Simulation summary

Formula  Case  Method  Remark  Result
bare ruthenium(0001)  reaction RuO4 → RuO3* + O* at a full inhibitor layer of (dimethylamino)dimethyl(octyl)silane (bound by SiMe2(nOct)(NMe2) → SiC12H28N* + ½ H2; 1.9 per nm²), 1.57 nm² cell  optB88-vdW//r2SCAN+rVV10  not checked against measurements; its electronic state is in doubt  reaction energy before product desorption, relative to the separated reactants -4.92 eV
amorphous Si3N4 with 4.3 NH2 and 4.3 NH per nm², carrying the product of N-H* + Ru(dmpd)2 → N-Ru(dmpd)* + Hdmpd  reaction Ru(dmpd)* + H2 → RuH* + Hdmpd, 1.16 nm² cell  rev-vdW-DF2//r2SCAN+rVV10  not checked against measurements; its edge-sharing tetrahedra may be unusually reactive; one patch of a glass that a learned potential made; the precursor's own reaction is doubtful; the slab has a lower form  reaction energy before product desorption, relative to the separated reactants 0.27 eV; net reaction energy with reactants and products at infinite separation 2.68 eV; byproduct desorption energy, E_des 2.41 eV
bare cubic TaN(100), distorted  reaction Hf(NEtMe)4 → C12H31HfN4* + H* (by C-H scission, with the H going to the surface's N; Hf(NEtMe)4 = tetrakis(ethylmethylamido)hafnium), 1.54 nm² cell  RPBE//r2SCAN+rVV10  not checked against measurements; a structure isn't fully relaxed; its electronic state is in doubt; the ideal slab's distortion is peculiar to this cell  ΔE_rxn (separated reactants → adsorbed products, surface annealed) 0.00 eV
bare Si-Co-Si-terminated CoSi2(111) surface  reaction Hf(NMe2)4 → Hf(NMe2)3* + NMe2* (Hf(NMe2)4 = tetrakis(dimethylamido)hafnium) at a full inhibitor layer of aniline (bound by aniline → C6H6N* + H*; 3.6 per nm²), less one molecule per cell,, 1.10 nm² cell  rev-vdW-DF2//r2SCAN+rVV10  not checked against measurements  reaction energy before product desorption, relative to the separated reactants 1.55 eV